Computed values

Formula, System, Functional, Remark, Binding energy Eb of the molybdenum 3d5/2 level with respect to the Fermi energy after calibration to one experimental line [eV], ΔBE(Mo 3d5/2) vs. the substrate peak [eV]
O(2×1)/Mo(110) with threefold-hollow adsorption at θ_O = 0.5, "surface Mo atom (bonded to O and 10 Mo, and to F and N of the adsorbate; 1.1 Å below the adsorbate-free surface's top heavy atom) beside reacted NF3 (split into N (on Mo) and 3 × F (on Mo)), coverage 0.89 per nm²", RPBE ΔSCF on r2SCAN+rVV10 geometries, "its lab check passed, but had no case like this; other products may be lower", 228.26, 0.36